First-principles data

r2SCAN+D3(BJ) predicts that O4PtTi in C2/m has an E_onset (α = 10 μm⁻¹) of 2.578 eV, a reflectance R at λ = 589 nm of 25.17 %, an optical constant n at 589 nm of 3.011, an Im(ñ) at 589 nm of 0.073, an optical constant n at 193 nm of 2.135 and an Im(ñ) at 193 nm of 1.699.

PBE0 gives CdZn3O4 in P-4m2 (-2.25% biaxial strain in the (001) plane, other dimensions held) an E_onset (α = 10 μm⁻¹) of 2.718 eV, a reflectance R at λ = 589 nm of 12.45 %, an optical constant n at 589 nm of 2.090, an Im(ñ) at 589 nm of 0.000, an optical constant n at 193 nm of 1.842 and an Im(ñ) at 193 nm of 0.371.